| Compound | System | Method | Remark | Impurity segregation energy with respect to the substitutional position in bulk Mo (negative = attractive) [eV] |
|---|---|---|---|---|
| W at the Σ5 (310)[001] symmetric tilt grain boundary in bcc Mo | substituting for Mo 1.2 Å from the boundary plane, one solute atom per 0.78 nm² | r²SCAN | this method missed its lab check | 0.13 |